Computed values

[PET-MAD-S 1.6 (machine-learned potential)] TiRh3 (Pm-3m) (remark: without LO-TO splitting): maximum zone-center phonon frequency (no LO-TO splitting) = 221 cm-1
[GGA-PBEsol] Ba3PtO4 (I4/mmm), (001)-plane biaxial strain: +1%, cell clamped out of plane (remark: without LO-TO splitting): maximum zone-center phonon frequency (no LO-TO splitting) = 601 cm-1
[SevenNet-l3i5 (machine-learned potential)] Ru8Ga (I4/mmm), on the lattice of Cu8Ga (remark: without LO-TO splitting): maximum zone-center phonon frequency (no LO-TO splitting) = 309 cm-1
[GGA-PBEsol] KAlGeO4 (I-4), on the lattice of KAlSiO4 (remark: without LO-TO splitting): maximum zone-center phonon frequency (no LO-TO splitting) = 905 cm-1
[GGA-PBEsol] ZrRuC (P-62m) (remark: without LO-TO splitting): maximum zone-center phonon frequency (no LO-TO splitting) = 428 cm-1
[r2SCAN+D3(BJ)] Zr3S2Se4 (P-3m1) (remark: without LO-TO splitting): maximum zone-center phonon frequency (no LO-TO splitting) = 327 cm-1
[PET-OMAD-S (machine-learned potential)] Y2C3N6 (C2/m) (remark: without LO-TO splitting): maximum zone-center phonon frequency (no LO-TO splitting) = 2085 cm-1
[HSE06] BaSrAsI (R3m) (remark: without LO-TO splitting): maximum zone-center phonon frequency (no LO-TO splitting) = 146 cm-1